Calculated properties

Sr6CuAg2 [C2/m] / r2SCAN / absorption cross section per unit volume of a small sphere in water from 400 to 700 nm 61 μm²/μm³ / absorption cross section per unit volume of a small sphere in water from 700 to 1350 nm 5.9 μm²/μm³
Ga9Ni2Sr3 [Immm] / r2SCAN / absorption cross section per unit volume of a small sphere in water from 400 to 700 nm 16 μm²/μm³ / absorption cross section per unit volume of a small sphere in water from 700 to 1350 nm 5.6 μm²/μm³
GaSrZn [C2/m] / r2SCAN / absorption cross section per unit volume of a small sphere in water from 400 to 700 nm 17 μm²/μm³ / absorption cross section per unit volume of a small sphere in water from 700 to 1350 nm 5.0 μm²/μm³
Pt2AgZn [R-3m] / r2SCAN / absorption cross section per unit volume of a small sphere in water from 400 to 700 nm 23 μm²/μm³ / absorption cross section per unit volume of a small sphere in water from 700 to 1350 nm 5.0 μm²/μm³
CaGaGe [Imm2] / r2SCAN / absorption cross section per unit volume of a small sphere in water from 400 to 700 nm 13 μm²/μm³ / absorption cross section per unit volume of a small sphere in water from 700 to 1350 nm 5.4 μm²/μm³
CuIr2Zr3 [Cmmm] / r2SCAN / absorption cross section per unit volume of a small sphere in water from 400 to 700 nm 19 μm²/μm³ / absorption cross section per unit volume of a small sphere in water from 700 to 1350 nm 4.8 μm²/μm³
AgBaPt [P-6m2] / r2SCAN / absorption cross section per unit volume of a small sphere in water from 400 to 700 nm 16 μm²/μm³ / absorption cross section per unit volume of a small sphere in water from 700 to 1350 nm 7.3 μm²/μm³
AsSeSn2 [R-3m] / r2SCAN+rVV10 / absorption cross section per unit volume of a small sphere in water from 400 to 700 nm 8.2 μm²/μm³ / absorption cross section per unit volume of a small sphere in water from 700 to 1350 nm 4.8 μm²/μm³
Ti2AlC [R-3m] / r2SCAN / absorption cross section per unit volume of a small sphere in water from 400 to 700 nm 13 μm²/μm³ / absorption cross section per unit volume of a small sphere in water from 700 to 1350 nm 5.3 μm²/μm³
Ga2MnRu3 [Cmmm] / r2SCAN / absorption cross section per unit volume of a small sphere in water from 400 to 700 nm 12 μm²/μm³ / absorption cross section per unit volume of a small sphere in water from 700 to 1350 nm 5.7 μm²/μm³
GeIr2Mg [Fm-3m] / r2SCAN / absorption cross section per unit volume of a small sphere in water from 400 to 700 nm 13 μm²/μm³ / absorption cross section per unit volume of a small sphere in water from 700 to 1350 nm 4.9 μm²/μm³
Al3GeLa2Zn4 [P-4m2] / r2SCAN / absorption cross section per unit volume of a small sphere in water from 400 to 700 nm 12 μm²/μm³ / absorption cross section per unit volume of a small sphere in water from 700 to 1350 nm 4.8 μm²/μm³